Computed values

In3NAs2 in P3m1
functional: hybrid DFT (HSE06)
remark: doubtful: it includes the strain energy of another functional's geometry
formation enthalpy: 0.00 eV per atom

NpS in Fm-3m
functional: hybrid DFT (HSE06)
average volume per atom: 21.3 Å³ per atom

LaI3, sheet
functional: DFT (PBEsol)
conduction band minimum below the vacuum level: 3.84 eV

Ca4V3O10 in I4/mmm
functional: PBEsol+DMFT
calculated energy band gap: 0.00 eV

ordered Hg0.25Zn0.75S in P-43m, P-43m order
functional: Stillinger-Weber (force field)
average volume per atom: 21.2 Å³ per atom

MgInSnPb in P4mm
functional: SevenNet-l3i5 (machine-learned potential)
remark: doubtful: it relaxed to a cell whose proportions differ from the given one's by over 8%
formation enthalpy: -0.04 eV per atom

Hf2GaC in R3m, at 4 GPa
functional: AM05
mean Fermi speed: 5.796 10⁵ m/s

LiH2OCl in Pmma
functional: DFT (PBEsol)
a-axis lattice constant: 5.799 Å
unit-cell parameter b: 3.816 Å
lattice constant c: 4.911 Å
ρ: 1.846 g/cm³
mean nearest-neighbor separation: 1.418 Å
experiment: LiH2OCl (tetragonal, P42/nmc): density 1.78 g/cm³

MgPd2Ag in Fm-3m
functional: DFT (PBEsol)
average volume per atom: 15.5 Å³ per atom

Na2Bi2O2SSe in P4mm
functional: DFT-LDA
average volume per atom: 18.2 Å³ per atom

W3VS3Se5 in P3m1
functional: rev-vdW-DF2
ρ: 7.832 g/cm³
mean nearest-neighbor separation: 2.479 Å
a-axis lattice constant: 3.256 Å
lattice constant c: 25.26 Å
⟨dNN⟩ (W site, 6-fold coordination): 2.520 Å

NpAlGa in P6/mmm, P6/mmm order with 20% unlike pairs
functional: PBEsol+SOC
net magnetization: 0.99 μ_B/atom

3R-WS2, +4.5% shear strain between [1-100] and [11-20]
functional: MN15
calculated energy band gap: 3.11 eV
experiment: unstrained WS2 (3R, R3m): optical gap 2.07 eV

hexagonal delafossite ScCuO2, +1.5% shear strain between [11-20] and [1-100]
functional: DFT (r2SCAN)
strain energy per atom: 0.697 meV per atom
shear stress component: 1.135 GPa

Zr2RuGe2 in P4/mbm, +1% uniaxial strain along [110]
functional: r2SCAN+SOC
D(E) averaged from about 0.2 eV below to about 0.2 eV above EF: 0.316 states/eV per atom
strain energy per atom: 1.386 meV per atom
uniaxial stress (+ tensile, − compressive): 2.552 GPa

AuSnSb in P213, +3% biaxial strain in the (001) plane, other dimensions held
functional: DFT (r2SCAN)
D(E) averaged from about 0.4 eV below to about 0.4 eV above EF: 0.435 states/eV per atom
strain energy per atom: 24.11 meV per atom
mean in-plane stress σ∥ (positive = tensile): 4.650 GPa